{"compound": "OH-terminated amorphous SiO₂ (4.1 OH nm⁻²)", "system": "reaction O-H* + SiHCl3 → O-SiCl3* + H2 (first ligand exchange), 1.45 nm² supercell", "method": "HSE06-D3(BJ)//r2SCAN+rVV10", "remark": "not checked against measurements; one patch of a glass that a learned potential made", "energy change on reactant adsorption (adsorbed minus separated) [eV]": -0.78, "reaction energy from separated reactants to separated products [eV]": -1.07, "reaction energy at the best site found, after byproduct desorption and relative to the separated reactants [eV]": -1.39, "reaction energy ΔE from non-interacting reactants to adsorbed products, desorption not included [eV]": -1.13, "desorption energy of the gas-phase product [eV]": 0.06}
{"compound": "clean Si(111)-2×2 with adatoms", "system": "reaction SiH3CH3(g) → SiH3* + CH3* (dissociative adsorption; SiH3 goes to the Si rest atom and CH3 to the Si adatom) at an adatom and the nearest rest atom (bare Si and bare Si), 1.54 nm² supercell", "method": "HSE06-D3(BJ)//r2SCAN+rVV10", "remark": "not checked against measurements", "energy change on reactant adsorption (adsorbed minus separated) [eV]": -0.46, "reaction energy relative to the separated reactants [eV]": -2.26}